Formula & System & Theory & Remark & Result \\
\hline
reaction Ir(EtCp)(CO)2(g) → Ir(s) + cyclo[C(CHCH3)CHCHCHCH](g) + 2 CO(g) + 1/2 H2(g) & - & optB88-vdW//rev-vdW-DF2 & this method missed its lab check, putting depositions too far uphill & ΔE_rxn (electronic) 2.28 eV; ΔG at 200 °C with each gas at 1 bar 0.25 eV; ΔG at 300 °C with each gas at 1 bar -0.11 eV; ΔG at 400 °C with each gas at 1 bar -0.48 eV \\
V_O+2Cl near the interface of a-SiO₂ on a-InGaZnO₄ (model 2) & 1.2 Å into the amorphous InGaZnO4 from interface 1 & r²SCAN & one site in one model; one charge is only metastable; includes a wider rearrangement of the stack; the same calculation in HSE06 missed its lab check & (+1/0) charge transition level above the a-InGaZnO₄ VBM -0.18 eV \\
the reaction CH3C(C)(CH3)NH2* → CH3C(C)CH3* + NH2* on Mo(110) & - & rev-vdW-DF2 & not checked against measurements & reaction energy for separately adsorbed reactants and products -0.61 eV \\
MgCp2 adsorbed on α-cristobalite SiO2(101) with 4.9 Si-CH3 per nm² & coverage 0.61 per nm², intact & ωB97M-V//r2SCAN+rVV10 & not checked against measurements & E_ads (negative for stable adsorption) -0.60 eV \\